DFT results

NbRu2Ir (space group P4/mmm), 193Ir Mössbauer spectrum by r2SCAN meta-GGA → isomer shift against Ir metal (Ir) 1.32 mm/s
BaIrSn (space group C2/m), 193Ir Mössbauer spectrum by r2SCAN meta-GGA → isomer shift against Ir metal (Ir) 0.33 mm/s
La2Mg4RhIr (space group Amm2), Mössbauer signal from 193Ir nuclei by r2SCAN meta-GGA → isomer shift against Ir metal (Ir) 1.78 mm/s
HfIrZnAl (space group F-43m), Mössbauer signal from 193Ir nuclei by r2SCAN meta-GGA → isomer shift against Ir metal (Ir) 1.12 mm/s, quadrupole splitting (Ir) 0.00 mm/s
Ti4IrPd (space group P4/mmm), Mössbauer signal from 193Ir nuclei by r2SCAN meta-GGA → isomer shift against Ir metal (Ir) 1.40 mm/s
Ir2PdAl3 (space group P4/mmm), Mössbauer signal from 193Ir nuclei by r2SCAN meta-GGA → isomer shift against Ir metal (Ir) -0.27 mm/s
Ti2TaIr (space group P4_2/mmc), Mössbauer signal from 193Ir nuclei by r2SCAN meta-GGA → isomer shift against Ir metal (Ir) 1.80 mm/s
Rh2IrGa3 (space group P4/mmm), Mössbauer signal from 193Ir nuclei by r2SCAN meta-GGA → isomer shift against Ir metal (Ir) -1.27 mm/s
Mg11Ir4In9 (space group Cmmm), Mössbauer signal from 193Ir nuclei by r2SCAN meta-GGA → isomer shift against Ir metal (Ir) -0.31 mm/s
TaIrAu (space group Imm2), Mössbauer signal from 193Ir nuclei by r2SCAN meta-GGA → isomer shift against Ir metal (Ir) 0.19 mm/s
ZrTiIr (space group Pnma), Mössbauer signal from 193Ir nuclei by r2SCAN meta-GGA → isomer shift against Ir metal (Ir) 2.58 mm/s
Th2IrAs2 (space group P6_3/mmc), Mössbauer signal from 193Ir nuclei by r2SCAN meta-GGA → isomer shift against Ir metal (Ir) 0.24 mm/s
Fe3Rh4Ir (space group Pmma), Mössbauer signal from 193Ir nuclei by r2SCAN meta-GGA → isomer shift against Ir metal (Ir) 0.86 mm/s
La6Ir2Se3S (space group C2/m), 193Ir Mössbauer spectrum by r²SCAN+rVV10 → isomer shift against Ir metal (Ir) 3.86 mm/s
IrNb4S8 (space group P6_3/mmc), Mössbauer signal from 193Ir nuclei by r2SCAN meta-GGA → isomer shift against Ir metal (Ir) -1.33 mm/s
IrIn5 (space group I4/mcm), Mössbauer signal from 193Ir nuclei by r2SCAN meta-GGA → isomer shift against Ir metal (Ir) -1.16 mm/s
Ba2GeIr3O12 (space group R-3m), Mössbauer signal from 193Ir nuclei by r2SCAN meta-GGA → isomer shift against Ir metal (Ir) 0.29 mm/s
IrSbAs (space group P2_1/c), Mössbauer signal from 193Ir nuclei by r2SCAN meta-GGA → isomer shift against Ir metal (Ir) -0.35 mm/s
FeIrPt2 (space group Cmmm), Mössbauer signal from 193Ir nuclei by r2SCAN meta-GGA → isomer shift against Ir metal (Ir) -0.29 mm/s
TiTaFeIr (space group F-43m), Mössbauer signal from 193Ir nuclei by r2SCAN meta-GGA → isomer shift against Ir metal (Ir) 2.24 mm/s, quadrupole splitting (Ir) 0.00 mm/s
V2IrN (space group R3m), Mössbauer signal from 193Ir nuclei by r2SCAN meta-GGA → isomer shift against Ir metal (Ir) 0.56 mm/s
VRhIrZn (space group F-43m), Mössbauer signal from 193Ir nuclei by r2SCAN meta-GGA → isomer shift against Ir metal (Ir) 0.39 mm/s, quadrupole splitting (Ir) 0.00 mm/s
La2Co3IrP4 (space group P-4m2), Mössbauer signal from 193Ir nuclei by r2SCAN meta-GGA → isomer shift against Ir metal (Ir) -0.33 mm/s
Sc4CoIr2Zn (space group R-3m), Mössbauer signal from 193Ir nuclei by r2SCAN meta-GGA → isomer shift against Ir metal (Ir) 2.03 mm/s
IrCu2Zn2 (space group C2/c), 193Ir Mössbauer spectrum by r2SCAN meta-GGA → isomer shift against Ir metal (Ir) -0.31 mm/s
Ba4IrSn (space group C2/c), 193Ir Mössbauer spectrum by r2SCAN meta-GGA → isomer shift against Ir metal (Ir) 2.15 mm/s
La6Ir2AuTe3 (space group C2/m), Mössbauer signal from 193Ir nuclei by r²SCAN+rVV10 → isomer shift against Ir metal (Ir) 3.69 mm/s
LaCoIrGe2 (space group I-4m2), Mössbauer signal from 193Ir nuclei by r2SCAN meta-GGA → isomer shift against Ir metal (Ir) 0.00 mm/s
NbFeIrZn (space group F-43m), 193Ir Mössbauer spectrum by r2SCAN meta-GGA → isomer shift against Ir metal (Ir) 1.04 mm/s
NiIr2Zn (space group C2/m), Mössbauer signal from 193Ir nuclei by r2SCAN meta-GGA → isomer shift against Ir metal (Ir) 0.21 mm/s
CaZnIrO5 (space group C2/c), 193Ir Mössbauer spectrum by r2SCAN meta-GGA → isomer shift against Ir metal (Ir) 0.77 mm/s
Rh3Ir2Pd (space group P4/mmm), Mössbauer signal from 193Ir nuclei by r2SCAN meta-GGA → isomer shift against Ir metal (Ir) 0.55 mm/s